Simulation summary

At the r²SCAN+SOC level, a (001) slab of Ag₂F₅Zn [Cmcm, no. 63] (slab thickness = 10.6 Å) shows a work function of 7.12 eV.
According to MS-B86bl, a slab cut parallel to the (100) plane of CuSb₂Yb (~13 Å thick, outermost Yb replaced by Lu) has a work function of 4.03 eV.